Simulation summary

Calculations on HfZrSSe3 [Cm] with mBEEF (remark: doubtful) yield a mean electron mass of 0.56 electron masses.